DFT results

the product complex of the gas-phase ligand exchange Co(acac)2 + AlH3 → CoH(acac) + AlH2(acac), quartet; acac: acetylacetonate by ωB97X-D3(BJ) => Co–O distance (bond broken in the reaction) 3.05 Å, MBO(Co–O) for the bond broken during the reaction 0.00, Al–H distance (bond broken in the reaction) 3.80 Å, MBO(Al–H) for the bond broken during the reaction 0.00, separation of the cobalt and hydrogen atoms between which the reaction forms a bond 1.59 Å, Mayer bond order of the new Co–H bond made by the reaction 0.98
gas-phase reaction CoCp2 + Si(OH)4 → Co(OSi(OH)3)Cp + CpH, second reactant: a molecular model of a silanol, in a model with no Si-H; surface modeled: silica by ωB97X-D3(BJ) => distance between the newly bonded Co and O atoms in the first product 1.81 Å, Mayer's bond order for the new cobalt-oxygen bond in the first-listed product 0.83, q$_{Hirshfeld}$(Co) in product 1 0.42 e, length of the newly formed H–C bond in the second product 1.11 Å, H-C Mayer BO (bond formed, product 2) 0.92
gaseous CoOCl, name: chlorooxocobalt by ωB97X-D3(BJ) => Co-O internuclear distance 1.617 Å, Co-Cl internuclear distance 2.131 Å, Cl-Co-O bond angle 180 °